{"compound": "Mg3Sn2B4", "space_group": "P-3m1", "method": "a learned potential, on slabs that it relaxed and DFT didn't", "mean surface energy γ of the equilibrium morphology (slabs relaxed by ML force field, not by DFT) [J/m2]": 0.79, "fractional contribution of the dominant facet family to the Wulff surface area, using MLFF-relaxed rather than DFT-relaxed slabs [%]": 58, "flatness of the Wulff polyhedron based on surface slabs relaxed only with a machine-learned force field": 2.83, "elongation of the Wulff polyhedron based on surface slabs relaxed by a machine-learned force field instead of DFT": 1, "Wulff shape sphericity (MLIP-relaxed slabs, no DFT relaxation)": 0.77}
{"compound": "Zn2AsCl", "space_group": "Pbam", "method": "r²SCAN+rVV10", "net magnetization [μB/atom]": 0.00}